Relaxed structures from a DFT study of atomic N adsorbed on fluorinated bixbyite In2O3(111), with 10.1 F per nm²

They can include metastable forms and reference structures, such as a clean host or a free molecule. Learned potentials proposed many of the starting structures, and made any amorphous part.

A slab (F18In48NO63, net moment 1 μB), relaxed in r2SCAN+rVV10 with the first 40 atoms held:
130
Lattice="14.3236 0 0 -7.1618 12.4046 0 0 0 26" pbc="T T F"
O -0.072 6.263 5
O 1.769 9.211 5
O -1.705 9.331 5
O 3.417 6.011 5.369
O -3.668 6.436 5.37
O 0.243 12.359 5.369
O 10.505 0.03 5.508
O 8.788 2.981 5.468
O 1.933 3.287 5.507
O 5.347 3.3 5.468
O 7.343 6.12 5.468
O 9.039 9.083 5.508
In -0.003 8.268 5.784
In 6.966 1.944 5.857
In 9.152 5.06 5.857
In 5.36 5.396 5.857
In -1.804 5.543 5.966
In 3.259 8.071 5.965
In -1.462 11.191 5.966
In 10.611 2.016 6.104
In 3.6 2.203 6.105
In 1.517 5.307 6.093
In 7.268 8.181 6.105
In -3.327 8.433 6.094
In 1.802 11.065 6.093
In 0.326 2.225 6.333
In -5.4 11.005 6.333
In 5.066 11.575 6.333
O 1.904 0.682 6.372
O 12.775 1.308 6.37
O 6.798 10.41 6.373
O 5.116 0.781 6.595
O 11.085 4.04 6.595
O 5.277 7.579 6.595
O -0.346 4.232 6.854
O 3.665 9.989 6.854
O -3.326 10.585 6.854
O 1.596 7.308 7.069
O -1.633 7.364 7.07
O 0.03 10.133 7.069
O 7.242 2.218 7.925
O 5.427 5.062 7.949
O 8.77 5.156 7.945
O 10.553 1.809 8.215
O 3.438 2.37 8.215
O 7.457 8.168 8.242
O 1.9 4.916 8.373
O -3.936 8.281 8.372
O 1.992 11.585 8.393
O 0.311 1.99 8.518
O -5.585 11.158 8.489
O 5.293 11.659 8.493
In 5.364 1.286 8.721
In 12.581 1.341 8.777
In 10.502 4.027 8.754
In 5.594 7.094 8.791
In 6.893 10.207 8.782
In 2.069 0.847 8.861
In 7.15 4.088 8.982
In 0.002 4.172 8.986
In -3.563 10.29 8.962
In 3.569 10.298 8.998
In 8.738 1.153 9.09
In 3.767 4.283 9.098
In 1.736 6.989 9.113
In -2.078 7.374 9.118
In 0.227 10.497 9.132
In 8.915 6.944 9.161
O -3.212 12.329 9.512
O -1.953 3.388 9.564
O -0.284 6.312 9.608
O 5.236 9.06 9.57
O -1.583 9.456 9.57
O 6.86 0.13 9.669
O 10.771 5.904 9.779
O 3.775 6.497 9.761
O 1.809 9.051 9.782
O 5.46 3.091 9.9
O 8.909 3.224 9.964
O 7.005 5.917 10.039
O 12.777 0.9 10.898
O 7.301 10.513 10.918
O 1.875 0.928 11.006
O 9.133 0.771 11.145
O 0.157 4.028 11.146
O -3.796 10.167 11.123
O 3.259 4.128 11.187
O 8.789 7.526 11.224
O 3.739 10.606 11.178
F 1.685 6.559 11.364
O -2.042 7.434 11.494
O 0.077 10.604 11.526
In -1.606 2.933 11.677
In 5.545 9.601 11.724
In -3.591 12.248 11.707
In 0.175 0.071 11.818
In -0.383 6.15 11.794
F 5.532 7.449 11.779
In -1.743 9.461 11.754
In 7.173 0.247 11.863
In 3.731 6.189 11.884
In 1.86 9.611 11.913
In 4.93 3.03 11.953
F 7.043 3.483 12.035
In 10.518 6.419 11.954
In 10.926 0.133 12.091
O 5.25 1.017 12.087
In 9.147 2.891 12.08
In 7.377 5.938 12.108
In 8.87 9.386 12.171
F -2.179 4.927 12.364
O 9.223 4.935 12.447
O 11.047 2.167 12.64
In 1.665 3.66 12.558
F 0.205 8.219 12.557
F 5.343 5.051 12.669
F 0.105 2.031 12.955
N 3.232 8.222 13.033
F -5.375 11.469 12.993
F 5.62 11.623 12.951
F -2.258 10.981 13.059
F 3.171 2.411 13.244
F -3.989 8.245 13.245
F 7.052 9.252 13.181
F 2.31 11.291 13.217
F 7.99 1.522 13.339
F 0.277 5.086 13.473
F 2.815 5.234 13.506
O 4.159 8.85 13.546
F 7.328 6.655 13.921

A slab (F18In48NO63, net moment 3 μB), relaxed in r2SCAN+rVV10 with the first 40 atoms held:
130
Lattice="14.3236 0 0 -7.1618 12.4046 0 0 0 26" pbc="T T F"
O -0.072 6.263 5
O 1.769 9.211 5
O -1.705 9.331 5
O 3.417 6.011 5.369
O -3.668 6.436 5.37
O 0.243 12.359 5.369
O 10.505 0.03 5.508
O 8.788 2.981 5.468
O 1.933 3.287 5.507
O 5.347 3.3 5.468
O 7.343 6.12 5.468
O 9.039 9.083 5.508
In -0.003 8.268 5.784
In 6.966 1.944 5.857
In 9.152 5.06 5.857
In 5.36 5.396 5.857
In -1.804 5.543 5.966
In 3.259 8.071 5.965
In -1.462 11.191 5.966
In 10.611 2.016 6.104
In 3.6 2.203 6.105
In 1.517 5.307 6.093
In 7.268 8.181 6.105
In -3.327 8.433 6.094
In 1.802 11.065 6.093
In 0.326 2.225 6.333
In -5.4 11.005 6.333
In 5.066 11.575 6.333
O 1.904 0.682 6.372
O 12.775 1.308 6.37
O 6.798 10.41 6.373
O 5.116 0.781 6.595
O 11.085 4.04 6.595
O 5.277 7.579 6.595
O -0.346 4.232 6.854
O 3.665 9.989 6.854
O -3.326 10.585 6.854
O 1.596 7.308 7.069
O -1.633 7.364 7.07
O 0.03 10.133 7.069
O 7.25 2.216 7.92
O 5.442 5.059 7.945
O 8.787 5.176 7.947
O 10.558 1.809 8.21
O 3.437 2.363 8.211
O 7.449 8.168 8.247
O 1.907 4.916 8.37
O -3.93 8.29 8.374
O 1.982 11.584 8.381
O 0.306 1.993 8.511
O -5.599 11.157 8.489
O 5.294 11.659 8.49
In 5.369 1.27 8.721
In 12.58 1.346 8.768
In 10.515 4.048 8.751
In 5.59 7.081 8.802
In 6.878 10.198 8.783
In 2.059 0.847 8.856
In 7.167 4.09 8.978
In 0.009 4.178 8.984
In -3.582 10.306 8.968
In 3.558 10.309 8.984
In 8.742 1.157 9.074
In 3.78 4.269 9.085
In 1.767 6.981 9.125
In -2.054 7.389 9.123
In 0.218 10.489 9.133
In 8.926 6.959 9.163
O -3.227 12.345 9.533
O -1.951 3.4 9.552
O -0.262 6.324 9.637
O 5.201 9.046 9.563
O -1.606 9.47 9.58
O 6.874 0.118 9.665
O 10.799 5.934 9.795
O 3.795 6.442 9.796
O 1.807 9.05 9.8
O 5.482 3.079 9.878
O 8.933 3.241 9.947
O 7.018 5.919 10.039
O 12.752 0.911 10.888
O 7.245 10.485 10.919
O 1.811 0.916 10.988
O 9.142 0.802 11.124
O 0.171 3.992 11.13
O -3.847 10.201 11.125
O 3.711 10.661 11.141
O 3.281 4.025 11.17
O 8.799 7.538 11.226
F 1.747 6.486 11.376
O -1.978 7.47 11.574
O 0.027 10.594 11.564
In -1.611 2.953 11.663
In 5.462 9.563 11.71
In -3.634 12.3 11.748
In 0.123 0.04 11.804
In -0.324 6.163 11.826
F 5.507 7.417 11.786
In -1.824 9.516 11.761
In 7.219 0.243 11.87
In 4.975 2.975 11.928
In 3.745 6.023 11.937
In 1.862 9.675 11.913
F 7.08 3.464 11.972
In 10.55 6.451 11.962
In 10.928 0.171 12.074
O 5.294 0.978 12.069
In 9.166 2.919 12.066
In 7.394 5.957 12.104
In 8.816 9.397 12.173
F -2.149 4.95 12.352
O 9.245 4.963 12.437
In 1.66 3.493 12.511
O 11.054 2.197 12.644
F 0.426 8.193 12.595
F 5.401 4.971 12.698
F 5.569 11.607 12.947
F 0.066 1.986 12.966
F -5.443 11.466 13
F 3.135 2.127 13.103
O 3.53 8.807 13.096
F -2.364 10.999 13.102
F -4.004 8.288 13.237
F 6.967 9.237 13.17
F 2.247 11.385 13.181
F 8.014 1.55 13.336
F 0.331 5.045 13.446
F 2.877 4.871 13.543
N 3.46 7.613 13.488
F 7.344 6.665 13.92

A slab (F18In48NO63, net moment 3 μB), relaxed in r2SCAN+rVV10 with the first 40 atoms held:
130
Lattice="14.3236 0 0 -7.1618 12.4046 0 0 0 26" pbc="T T F"
O -0.072 6.263 5
O 1.769 9.211 5
O -1.705 9.331 5
O 3.417 6.011 5.369
O -3.668 6.436 5.37
O 0.243 12.359 5.369
O 10.505 0.03 5.508
O 8.788 2.981 5.468
O 1.933 3.287 5.507
O 5.347 3.3 5.468
O 7.343 6.12 5.468
O 9.039 9.083 5.508
In -0.003 8.268 5.784
In 6.966 1.944 5.857
In 9.152 5.06 5.857
In 5.36 5.396 5.857
In -1.804 5.543 5.966
In 3.259 8.071 5.965
In -1.462 11.191 5.966
In 10.611 2.016 6.104
In 3.6 2.203 6.105
In 1.517 5.307 6.093
In 7.268 8.181 6.105
In -3.327 8.433 6.094
In 1.802 11.065 6.093
In 0.326 2.225 6.333
In -5.4 11.005 6.333
In 5.066 11.575 6.333
O 1.904 0.682 6.372
O 12.775 1.308 6.37
O 6.798 10.41 6.373
O 5.116 0.781 6.595
O 11.085 4.04 6.595
O 5.277 7.579 6.595
O -0.346 4.232 6.854
O 3.665 9.989 6.854
O -3.326 10.585 6.854
O 1.596 7.308 7.069
O -1.633 7.364 7.07
O 0.03 10.133 7.069
O 7.243 2.212 7.926
O 5.428 5.056 7.947
O 8.776 5.156 7.945
O 10.555 1.809 8.216
O 3.436 2.367 8.217
O 7.457 8.169 8.243
O 1.901 4.918 8.375
O -3.935 8.28 8.371
O 1.985 11.59 8.386
O 0.311 1.992 8.519
O -5.59 11.156 8.49
O 5.295 11.661 8.491
In 5.362 1.282 8.722
In 12.582 1.343 8.78
In 10.506 4.03 8.757
In 5.6 7.088 8.784
In 6.888 10.205 8.786
In 2.065 0.845 8.865
In 7.153 4.083 8.978
In 0.004 4.177 8.988
In -3.571 10.289 8.966
In 3.563 10.306 8.985
In 8.74 1.154 9.094
In 3.768 4.281 9.099
In 1.739 6.992 9.114
In -2.076 7.377 9.119
In 0.228 10.496 9.134
In 8.918 6.943 9.161
O -3.215 12.326 9.514
O -1.949 3.391 9.566
O -0.283 6.32 9.611
O 5.219 9.052 9.557
O -1.586 9.461 9.576
O 6.859 0.127 9.673
O 10.777 5.91 9.785
O 3.783 6.5 9.755
O 1.813 9.055 9.785
O 5.462 3.087 9.9
O 8.913 3.223 9.963
O 7.014 5.909 10.031
O 12.776 0.907 10.901
O 7.27 10.497 10.923
O 1.863 0.908 11.01
O 0.164 4.04 11.149
O -3.815 10.16 11.13
O 3.734 10.643 11.148
O 9.128 0.774 11.152
O 3.268 4.134 11.19
O 8.789 7.524 11.222
F 1.698 6.548 11.354
O -2.033 7.446 11.515
O 0.085 10.605 11.541
In -1.597 2.942 11.682
In 5.491 9.572 11.701
In -3.602 12.239 11.709
In 0.158 0.057 11.824
In -0.371 6.164 11.8
F 5.597 7.425 11.763
In -1.746 9.472 11.755
In 7.164 0.251 11.863
In 3.755 6.201 11.873
In 1.884 9.627 11.914
In 4.93 3.03 11.954
F 7.046 3.481 12.031
In 10.522 6.429 11.963
In 10.93 0.149 12.094
O 5.238 1.016 12.088
In 9.149 2.891 12.08
In 7.386 5.93 12.105
In 8.83 9.379 12.178
F -2.17 4.938 12.364
O 9.233 4.934 12.442
O 11.05 2.181 12.642
In 1.671 3.683 12.565
F 0.249 8.216 12.566
F 5.353 5.05 12.682
F 0.105 2.035 12.95
N 3.415 8.317 12.929
F -5.405 11.449 13.002
F 5.594 11.616 12.955
F -2.267 10.985 13.063
F 6.976 9.253 13.178
F 2.355 11.283 13.236
F 7.985 1.522 13.342
F 3.17 2.432 13.254
F -4.018 8.25 13.253
F 0.282 5.095 13.481
F 2.82 5.273 13.499
F 7.375 6.674 13.912
O 3.401 8.28 14.147
